Computed values

| Compound | Symmetry | observed | Method | Remark | Result |
|---|---|---|---|---|---|
| Hf(BH₄)₄ | P4̄3m, no. 215 | - | DFT-r2SCAN | - | Eg (r2SCAN, no SOC) 5.87 eV |
| CeHfFe₂H₆ | R3̄m, no. 166 | - | DFT-r2SCAN | - | hull distance 91 meV atom⁻¹; atomisation energy per atom 3.71 eV per atom; ρ_calc 7.70 g/cm³; energy of formation including the spin-orbit interaction -0.346 eV per atom |
| Rh2IrSe6 | C2/m | - | DFT-r2SCAN | - | Rh 4d projected DOS at the Fermi level (states/eV per Rh atom) 0.22; Ir 5d projected DOS at the Fermi level (states/eV per Ir atom) 0.23; Se 4p projected DOS at the Fermi level (states/eV per Se atom) 0.16 |
| ordered PdSn₀.₅Ge₀.₅ | Pmn2₁, no. 31 | - | DFT-r2SCAN | - | absorption cross section per particle volume (C_abs/V) for a small sphere immersed in water, 400 to 700 nm 14 μm²/μm³; absorption cross section per particle volume (C_abs/V) for a small sphere immersed in water, 700 to 1350 nm 4.6 μm²/μm³ |
| NiPtO₄ | Cmmm, no. 65 | - | r2SCAN+U | - | shortest Pt–O bond length 1.90 Å; shortest Ni–O bond length 1.97 Å |
| FrOsF6 | R-3m | - | DFT-r2SCAN | - | ΔEf -2.41 eV per atom |
| BaMn(SO₄)₂ | P321, no. 150 | - | r2SCAN+U | - | shortest S–O bond length 1.48 Å; shortest Mn–O bond length 2.17 Å; shortest Ba–O bond length 2.89 Å |
| CaZnIn2 | Cmcm | - | DFT-r2SCAN | - | CIE 1976 lightness 85; CIELAB red-green coordinate a* 1; b* value -1; chroma C* 1 |
| AuBiSb₂ | C2/m, no. 12 | - | r2SCAN+rVV10 | - | elastic constant C46 -13.3 GPa |
| ScNiCu₄ | F4̄3m, no. 216 | - | DFT-r2SCAN | - | closest Cu–Cu contact distance 2.38 Å; shortest Ni–Cu bond length 2.80 Å; shortest Sc–Cu bond length 2.81 Å |
| MgRh₃Si₇ | R3̄c, no. 167 | - | DFT-r2SCAN | - | mean Bader atomic volume of magnesium 6.0 Å3; mean Bader atomic volume of rhodium 20.1 Å3; mean Bader atomic volume of silicon 13.5 Å3 |
| Ta₂NbMn₃ | P4/mmm, no. 123 | - | DFT-r2SCAN | metallic, and in good metals electrons carry most of the heat | bulk/shear modulus ratio 2.03; longitudinal acoustic velocity 5.80 km/s; vt 3.16 km/s; average sound velocity 3.53 km/s; Debye characteristic temperature 434 K; κ_min 1.2 W/mK |
| PrPt₂B₂C | I4/mmm, no. 139 | band gap = 0 eV (LuNi2B2C type, a metal, no gap) | DFT-r2SCAN | 4f levels left out | bandgap calculated with spin–orbit coupling (SOC) 0.00 eV |
| Zr₃CNS | P3̄m1, no. 164 | - | DFT-r2SCAN | - | CIE 1976 lightness 82; CIELAB red-green coordinate a* -4; b* value 16; chroma C* 17 |
| Ag₂Au₃ | I4/mmm, no. 139 | - | DFT-r2SCAN | - | resistivity × MFP, worst axis 12.2 ×10⁻¹⁶ Ω m² |
| SrPtCu | Imma | - | DFT-r2SCAN | - | real part of the relative permittivity at 633 nm -4.9; imaginary dielectric function ε2(633 nm) 19 |
| Y₅PtTe₄ | I4/mmm, no. 139 | - | r2SCAN+rVV10 | - | R(450 nm) 30 %; R(550 nm) 22 %; R(633 nm) 20 %; R(650 nm) 22 % |
| Sr₂RuPdN | P4/mmm, no. 123 | - | DFT-r2SCAN | - | avg. Bader charge (Sr) 1.36 e; avg. Bader charge (Ru) -0.17 e; avg. Bader charge (Pd) -1.16 e; avg. Bader charge (N) -1.40 e |
| InSbTe2 | P4/mmm | - | r2SCAN+rVV10 | - | bulk elastic modulus 52 GPa |
| K₂Sc₂Sb₂O | I4/mmm, no. 139 | - | DFT-HSE06 | - | calculated band gap Eg 0.45 eV |
| K₂NaMoF₆ | Fm3̄m, no. 225 | - | r2SCAN+U shifted to the HSE06 gap | - | long-wavelength index of refraction 1.49; high-frequency relative permittivity 2.21; real refractive index (589 nm) 1.50; Abbe number 69; absorption threshold for vertical transitions at α = 1 μm⁻¹ 7.88 eV; calculated energy difference ΔE (absorption onset minus band gap) 3.58 eV |
| Cs2B6H6 | Fm-3m | - | DFT-r2SCAN | - | bulk elastic modulus 14 GPa |
| Ba₂Pt₄Ga₃Ge | P4̄m2, no. 115 | - | DFT-r2SCAN | - | Ba 5p PDOS per atom integrated over occupied states 5.9; centroid of the occupied Ba 5p PDOS (EF = 0) -13.19 eV; Pt 5d PDOS per atom integrated over occupied states 9.1; centroid of the occupied Pt 5d PDOS (EF = 0) -3.31 eV; Ga 4s PDOS per atom integrated over occupied states 1.4; centroid of the occupied Ga 4s PDOS (EF = 0) -6.44 eV |
| ZnMnGa₄Se₈ | P4̄, no. 81 | - | r2SCAN+rVV10 | - | electron effective mass mn* (density of states) 0.25 m_e; Nc at 300 K 3.1e+18 cm⁻³; energy separation to the next conduction band of the same spin 0.33 eV; hole effective mass mh* 1.9 m_e; valence-band density-of-states effective mass 4.8 m_e; effective valence band density of states (300 K) 2.6e+20 cm⁻³ |
| LaPt₃Cu₂ | P6/mmm, no. 191 | - | DFT-r2SCAN | - | absorption cross section per particle volume (C_abs/V) for a small sphere immersed in water, 400 to 700 nm 16 μm²/μm³; absorption cross section per particle volume (C_abs/V) for a small sphere immersed in water, 700 to 1350 nm 4.0 μm²/μm³ |
| Na₅V₂N₅ | C2/m, no. 12 | - | DFT-r2SCAN | - | ΔEf -0.68 eV per atom |
| BaVO3 | Pm-3m | - | r2SCAN+U | - | mean Bader atomic volume of barium 19.5 Å3; mean Bader atomic volume of vanadium 7.0 Å3; mean Bader atomic volume of oxygen 11.5 Å3 |
| La₅AgAu₄ | P4/mmm, no. 123 | - | DFT-r2SCAN | - | avg. Bader charge (La) 1.46 e; avg. Bader charge (Ag) -1.23 e; avg. Bader charge (Au) -1.52 e |
| LaMg₂In₂ | I4/mmm, no. 139 | - | DFT-r2SCAN | - | real part of the relative permittivity at 633 nm -2.5; imaginary dielectric function ε2(633 nm) 20 |
| ScIrBi | F4̄3m, no. 216 | - | DFT-r2SCAN | - | Bi 6p PDOS per atom integrated over occupied states 3.5; centroid of the occupied Bi 6p PDOS (EF = 0) -3.28 eV |
| TaCrB₄ | Immm, no. 71 | - | DFT-r2SCAN | - | volume 8.7 Å³ per atom |
| C4H6CdClN3O3S | P-1 | - | r2SCAN+rVV10 | - | elastic constant C11 40.4 GPa; elastic constant C12 19.2 GPa; elastic constant C13 28.6 GPa; elastic constant C22 61.7 GPa; elastic constant C23 21.2 GPa; elastic constant C33 44.4 GPa |